DFT results

Formula  Functional  Remark  Result
glassy Zn23.5Sn10.2Ga9O57.4  r2SCAN  a learned potential made the glass  low-frequency dielectric constant 14.2
glassy In25.1Al10.1Ga3.2Zn2O59.6  r2SCAN  a learned potential made the glass  low-frequency dielectric constant 13.2
amorphous Sc29Hf27La27Al17 oxynitride with 40% N  r2SCAN  a learned potential made the glass  low-frequency dielectric constant 22.3
glassy SiC:H (30 at.% Si, 30 at.% C and 40 at.% H, 1.996 g/cc)  r2SCAN+rVV10  a learned potential made the glass  Young's modulus 108 GPa; mean bond length ⟨d⟩ 1.895 Å; formation energy -0.00311 eV/atom; hydrostatic stress (compression positive) -1.5 GPa
glassy Si–Ca–O–N (31.9 at.% Si, 8 at.% Ca, 36.7 at.% O and 23.4 at.% N)  r2SCAN+rVV10  a learned potential made the glass  mass per unit volume 2.782 g/cm^3; Young's modulus 113 GPa; mean cation coordination number 4.40; mean bond length ⟨d⟩ 1.891 Å; formation energy -2.26 eV/atom
glassy GeSiPTe (atomic ratio Ge:Si:P:Te = 25:27:11:37)  r2SCAN with HSE06's shift  a learned potential made the glass; this method failed a lab check: Tauc gap, between like materials  calculated Tauc-plot optical bandgap 0.627 eV
glassy Ta22.5Ti4.7Nb2O70.8  r2SCAN with HSE06's shift  a learned potential made the glass  calculated Tauc-plot optical bandgap 4.46 eV; n(633 nm) 2.171
glassy GeSiSbTeSe (atomic ratio Ge:Si:Sb:Te:Se = 14:17:25:9.2:34.8)  r2SCAN+D3  a learned potential made the glass  calculated E_gap (excl. tail states) 1.27 eV
glassy Hf24.3Ti9O66.7  r2SCAN  a learned potential made the glass  low-frequency dielectric constant 21.2
glassy Ga27.3In7.3Zn3.7Al2.4O59.3  r2SCAN+rVV10  a learned potential made the glass  mass per unit volume 5.463 g/cm^3; Young's modulus 115 GPa; mean cation coordination number 4.75; mean bond length ⟨d⟩ 1.950 Å; formation energy -2.01 eV/atom
amorphous Zr61Al31Hf8 oxide  r2SCAN  a learned potential made the glass  low-frequency dielectric constant 19.8
glassy Si–Ca–B–O–N (30.6 at.% Si, 10.5 at.% Ca, 2.6 at.% B, 18 at.% O and 38.3 at.% N)  r2SCAN+rVV10  a learned potential made the glass  mass per unit volume 2.855 g/cm^3; Young's modulus 142 GPa; mean cation coordination number 4.41; mean bond length ⟨d⟩ 1.951 Å; formation energy -1.75 eV/atom
glassy Al22.4Sc11.2La6.4O60  r2SCAN  a learned potential made the glass  low-frequency dielectric constant 15.4
amorphous Co74Hf18B8  r2SCAN  a learned potential made the glass  mass per unit volume 10.41 g/cm^3; mean coordination number ⟨r⟩ 12.0; mean bond length ⟨d⟩ 2.577 Å; formation energy -0.0614 eV/atom
glassy Si20.5Sc10.4Al5O64.1  r2SCAN  a learned potential made the glass  calculated energy gap including band tails 4.20 eV
amorphous Sb50Ga12Te38  r2SCAN with HSE06's shift  a learned potential made the glass  n(1550 nm) 5.313
amorphous Si53N39O8 at 2.537 g/cm³  r2SCAN with HSE06's shift  a learned potential made the glass; this method failed a lab check: refractive index  n(633 nm) 2.629
glassy Al25.6Zr7.1Si4.9O62.4  r2SCAN with HSE06's shift  a learned potential made the glass  calculated Tauc-plot optical bandgap 5.64 eV; n(633 nm) 1.749
glassy Al25.7Si9.3Ta2.2O62.8  HSE06  a learned potential made the glass  calculated energy gap including band tails 5.48 eV
amorphous Si62B38 oxynitride with 41% N  r2SCAN  a learned potential made the glass  low-frequency dielectric constant 5.04
glassy Ti13.3Zr11.6La10.2O65  r2SCAN+rVV10  a learned potential made the glass  mass per unit volume 5.264 g/cm^3; Young's modulus 121 GPa; mean cation coordination number 6.49; mean bond length ⟨d⟩ 2.206 Å; formation energy -3.60 eV/atom
amorphous Hf46Zr29Ba25 oxide  r2SCAN with HSE06's shift  a learned potential made the glass  calculated Tauc-plot optical bandgap 5.38 eV; n(633 nm) 1.980
glassy Zn30.4In7.6Si6.7O55.3  r2SCAN with HSE06's shift  a learned potential made the glass  n(633 nm) 1.947
glassy Hf–Si–O–N (23.4 at.% Hf, 13.1 at.% Si, 44.4 at.% O and 19 at.% N)  r2SCAN  a learned potential made the glass  low-frequency dielectric constant 14.9